First-principles data

With GGA-PBE, we obtain for HfZr₂N₄ (space group I4̄2d) (remark: doubtful: it includes the strain energy of another functional's geometry) a ΔE_mix vs. I4̄3d Hf₃N₄ and I4̄3d Zr₃N₄ of 0.886 meV atom⁻¹.